Simulation summary

[VASP (PBEsol)] GaSb:Zn ([Zn] = 10^18.16 cm⁻³, growth temperature 400 °C, anion share 0.7) (remark: in holes, at the solubility limit): log10 of the maximum achievable doping in cm⁻³ = 20.55
[r²SCAN+rVV10] columbite-type stannic oxide: STH binding energy = 0.65 eV, hole polaron level above the VBM = 1.79 eV
[DFT (PBE)] Hf2Be2I in P-6m2: average volume per atom = 17.6 Å³ per atom
[DFT (PBE)] NiAs-type platinum monobismuthide in P63/mmc: formation enthalpy = -0.27 eV atom⁻¹
[r2SCAN meta-GGA] ScPt2Sn in Fm-3m: magnetization M = 0.00 μB per atom
[DD-r²SCANH with spin-orbit coupling] RaZnOSe in Cmcm: difference between the lowest direct and fundamental band gaps (E_dir − E_g) in DD-r2SCANH = 0.00 eV
[our DFT code (PBEsol)] ZrO2: monoclinic ZrO2 with 2 Al and 1 O added, and 2 Zr removed, in charge state −1, structure 7861b8: net change in energy since the start = -0.51 eV
[r2SCAN meta-GGA] Li3AlSe3 in P1: average volume per atom = 21.1 Å³ per atom
[BEEF-vdW] BaPd5 in P6/mmm: formation enthalpy = -0.38 eV atom⁻¹
[VASP (PBEsol with hybrid band edges)] Ge, doped with 10^18.1 cm⁻³ Ga, grown at 575 °C (remark: an upper limit): decimal logarithm of the compensation charge density in cm⁻³ = 12
[r2SCAN meta-GGA] D019 MoIr3: formation enthalpy = -0.36 eV atom⁻¹
[r²SCAN+rVV10] B2 LuRh(111) surface: surface energy = 2.10 J/m2
[rev-vdW-DF2] zinc tungsten oxide in I-4: magnetization M = 0.00 μB per atom
[our DFT code (PBEsol)] MgO: MgO with 1 B and 2 H added, and 1 Mg removed, in charge state +1, structure 4368c2: net change in energy since the start = -3.44 eV
[r²SCAN+rVV10] KBaSrPt in P3m1: calculated density = 3.93 g cm⁻³, E_hull (compound itself excluded from the hull) = 38 meV per atom, cohesive energy E_c = 3.27 eV atom⁻¹, D(E_F) = 0.49 per eV per atom
[r2SCAN meta-GGA] ordered Hf0.5Zr0.5O2 in P-4m2: formation enthalpy = -3.73 eV atom⁻¹
[r²SCAN+rVV10] HgCrO2F4 in C2: magnetization M = 0.00 μB per atom
[r²SCAN+rVV10] AuAlI4(100) surface in I-4: semilocal ionization energy = 5.89 eV, depth of the conduction band minimum below the vacuum level in semilocal DFT = 3.12 eV
[HSE06+D3] BiMoO4Cl in C2/m: average volume per atom = 15.6 Å³ per atom
[r²SCAN+rVV10] germanium(II) fluoride(011) surface in P212121: surface energy = 0.22 J/m2
[r2SCAN meta-GGA] NaHf4P5(0001) surface in R-3m, another cut: surface energy = 0.94 J/m2
[r2SCAN meta-GGA] KAc2Te3(0001) surface in P-3m1: workfunction = 0.97 eV
[r²SCAN+rVV10] TlMg2H2F7 in Amm2: calculated density = 4.31 g cm⁻³, E_hull (compound itself excluded from the hull) = 111 meV per atom, cohesive energy E_c = 4.14 eV atom⁻¹
[r2SCAN meta-GGA] SiO2: α-quartz with 3 O added, in charge state −2, structure 138e6a: net change in energy since the start = -0.59 eV